Computed values

With transition-state theory on optB88-vdW//r2SCAN+rVV10, we obtain for the reaction HfCl4 → HfCl3* + Cl* at a full inhibitor layer of benzenethiol (bound by PhSH + OH* → C6H5S* + H2O; 4.2 per nm²) on a-HfO2 with a surface OH coverage of 6.7 per nm² (1.19 nm² cell, gas at 10 Pa) (remark: not checked against measurements; one patch of a glass that a learned potential made; the product can fall back, so it assumes a further step that takes 1 s; with estimated vibrations) a log10 of the net turnover frequency in s⁻¹ at 150 °C, neglecting competing reactions of -15.8, a log10 of the net turnover frequency in s⁻¹ at 250 °C, neglecting competing reactions of -15.3 and a log10 of the net turnover frequency in s⁻¹ at 350 °C, neglecting competing reactions of -15.0. Calculations on the reaction O-H* + Ru(tmm)(CO)3 → O-Ru(CO)3(tmm·H)* (Ru(tmm)(CO)3 = tricarbonyl(trimethylenemethane)ruthenium) on SiOCH, modeled as methylated amorphous SiO2 with 2.8 Si-CH3 and 1.4 OH per nm² (1.45 nm² cell, gas at 10 Pa) with transition-state theory on optB88-vdW//r2SCAN+rVV10 (remark: r2SCAN+rVV10 missed its lab check on sticking probabilities; one patch of a glass that a learned potential made; the product can fall back, so it assumes a further step that takes 1 s; the saddle may be that of another motion; the slab may have a lower form) yield a log10 of the net turnover frequency in s⁻¹ at 150 °C, neglecting competing reactions of -4.0, a log10 of the net turnover frequency in s⁻¹ at 250 °C, neglecting competing reactions of -5.0, a log10 of the net turnover frequency in s⁻¹ at 350 °C, neglecting competing reactions of -6.4 and a log10 of the net turnover frequency in s⁻¹ at 450 °C, neglecting competing reactions of -7.4. With transition-state theory on optB88-vdW//r2SCAN+rVV10, we obtain for the reaction [C5H7O2]* + HfCl4 → Cl* + [C5H7O2]HfCl3* at a full inhibitor layer of acetylacetone (enol) (bound by Hacac + OH* → C5H7O2* + H2O; 3.1 per nm²) on a-Ta2O5 with a surface OH coverage of 4.7 per nm² (1.27 nm² cell, gas at 10 Pa) (remark: not checked against measurements; from a constrained structure, not a true saddle; in the adsorbed product the ligand only bridges to the surface; one patch of a glass that a learned potential made; the product can fall back, so it assumes a further step that takes 1 s; the slab has a lower form; the top may be a constrained point on the way into the layer; with estimated vibrations) a log10 of the net turnover frequency in s⁻¹ at 150 °C, neglecting competing reactions of -7.0, a log10 of the net turnover frequency in s⁻¹ at 250 °C, neglecting competing reactions of -5.7 and a log10 of the net turnover frequency in s⁻¹ at 350 °C, neglecting competing reactions of -4.9. With transition-state theory on HSE06-D3(BJ)//r2SCAN+rVV10, we obtain for the reaction Hf(NEtMe)4 → Hf(NEtMe)3* + NEtMe* (with further changes of bonds; Hf(NEtMe)4 = tetrakis(ethylmethylamido)hafnium) on hydroxylated monoclinic ZrO2(-111), with 4.5 bridging OH per nm² (1.33 nm² cell, gas at 10 Pa) (remark: r2SCAN+rVV10 missed its lab check on sticking probabilities; a higher saddle may lie on the way; an upper limit; includes a rearrangement of the surface; no saddle was found; other bonds change too) a log10 of the net turnover frequency in s⁻¹ at 150 °C, neglecting competing reactions of 4.1, a log10 of the net turnover frequency in s⁻¹ at 250 °C, neglecting competing reactions of 4.1, a log10 of the net turnover frequency in s⁻¹ at 350 °C, neglecting competing reactions of 4.0 and a log10 of the net turnover frequency in s⁻¹ at 450 °C, neglecting competing reactions of 4.0.